Calculated properties

the O-doped (112̄4)[11̄00] symmetric tilt GB in hcp Ru (area per solute atom of 0.65 nm²) was studied in DFT-r2SCAN (remark: only its sign was checked against measurements; the host has moments that may be an artifact), where its ΔW_sep per solute atom (Rice-Wang), as-cleaved solute site, negative for embrittlement equals -2.15 eV and its change in ideal work of separation per area, solute remaining where cleavage leaves it equals -0.53 J/m². Mn solute at the Σ9(114)[11̄0] STGB in fcc Cu (area per solute atom of 1.08 nm²) was studied in DFT-PBEsol (remark: only its sign in r2SCAN was checked against measurements), where its ΔW_sep per solute atom (Rice-Wang), as-cleaved solute site, negative for embrittlement equals 0.16 eV. interstitial H at the coincidence interface of C54 TiSi2(001) with bcc Ta(110) (solute areal density 1/(1.18 nm²), lattice-matched with 6:15 surface cells at a relative rotation of 10.7°, Ta lattice strained 1.6% and 0.2%, lattice parameters ordered a < b < c) was studied in DFT-r2SCAN (remark: this method missed its lab check; an idealized interface, with no sites tried inside the Ta; the conductor would break within itself first), where its Rice-Wang change in work of separation per solute atom, solute on the Ta fracture surface (negative if embrittling) equals -0.67 eV and its change in work of separation per unit area (solute on the Ta fracture surface) equals -0.09 J/m². Cu at the Σ5 (210)[001] symmetric tilt grain boundary in bcc Mo (one solute atom per 0.89 nm²) was studied in DFT-r2SCAN (remark: only its sign was checked against measurements), where its Rice-Wang change in work of separation per solute atom, solute at its most stable site on either fracture surface (negative if embrittling) equals -0.71 eV and its change in the Griffith work of interfacial separation due to the solute (most stable site on either fracture surface) equals -0.13 J/m².